Formula; Symmetry; Theory; Bulk modulus [GPa]
Co3PtAl4; Im-3m, no. 229; PET-OMat-S (machine-learned potential); 167
Hf3ZrBi2P2; P3m1, no. 156; DFT (PBEsol); 121
Mo2As2P; Cm, no. 8; PET-OMat-S (machine-learned potential); 106
Zn5Hg3Se4Te4; Cm; PET-OMAD-S+D3(BJ) (machine-learned potential); 45
SrCaAg2; P4/mmm; PET-MAD-S 1.6 (machine-learned potential); 38
Ti3MoZn2; Cmmm, no. 65; r2SCAN meta-GGA; 136
Zr8C2SO; C2/m, no. 12; SevenNet-l3i5 (machine-learned potential); 125
InAl3As2P2; Pmm2, no. 25; r2SCAN meta-GGA; 78
ZrSc2Sn; P4/mmm, no. 123; r2SCAN meta-GGA; 80
Ti2GeO6; P42/mnm, no. 136; rigid-ion Morse (force field); 244
NbIr5; P2/m, no. 10; DFT (PBEsol); 353
Ti2NiZn5; I4/mmm, no. 139; MACE-MPA-0 (machine-learned potential); 108